Simulation summary

- wurtzite BeO (space group P63mc): diffusion Monte Carlo on cohesion (with LDA's fixed nodes) cohesive energy by diffusion Monte Carlo 6.08 eV per atom; vs experiment: cohesive energy = 283 kcal/mol (four-coordinate structure)
- Be$_{6}$As$_{3}$P (space group P4$_{2}$/nmc, no. 137): diffusion Monte Carlo on cohesion (with LDA's fixed nodes) cohesive energy by diffusion Monte Carlo 3.38 eV per atom
- Ca$_{9}$Si$_{3}$Sb$_{2}$ (space group P-3m1, no. 164): diffusion Monte Carlo on cohesion (with LDA's fixed nodes) cohesive energy by diffusion Monte Carlo 3.25 eV per atom
- CsBr3 (space group I4/mcm): diffusion Monte Carlo on cohesion (with LDA's fixed nodes) cohesive energy by diffusion Monte Carlo 2.24 eV per atom
- BrF3 (space group Cmc21): diffusion Monte Carlo on cohesion (with LDA's fixed nodes) cohesive energy by diffusion Monte Carlo 1.69 eV per atom
- BaP$_{2}$ (space group C2/c, no. 15): diffusion Monte Carlo on cohesion (with LDA's fixed nodes) cohesive energy by diffusion Monte Carlo 3.84 eV per atom
- ScSiTe$_{3}$ (space group R-3, no. 148): diffusion Monte Carlo on cohesion (with LDA's fixed nodes) cohesive energy by diffusion Monte Carlo 3.97 eV per atom
- orthorhombic NaClO$_{4}$ (space group Cmcm, no. 63): diffusion Monte Carlo on cohesion (with LDA's fixed nodes) cohesive energy by diffusion Monte Carlo 2.79 eV per atom; vs experiment: cohesive energy = 2.818 eV per atom
- BaMg$_{2}$N$_{2}$ (space group P-3m1, no. 164): diffusion Monte Carlo on cohesion (with LDA's fixed nodes) cohesive energy by diffusion Monte Carlo 3.62 eV per atom
- cubic antiperovskite Ca$_{3}$AsN: diffusion Monte Carlo on cohesion (with LDA's fixed nodes) cohesive energy by diffusion Monte Carlo 3.82 eV per atom
- LaHI$_{2}$ (space group P6$_{3}$/mmc, no. 194): diffusion Monte Carlo on cohesion (with LDA's fixed nodes) cohesive energy by diffusion Monte Carlo 3.90 eV per atom
- RbScO$_{2}$ (space group P6$_{3}$/mmc, no. 194): diffusion Monte Carlo on cohesion (with LDA's fixed nodes) cohesive energy by diffusion Monte Carlo 5.57 eV per atom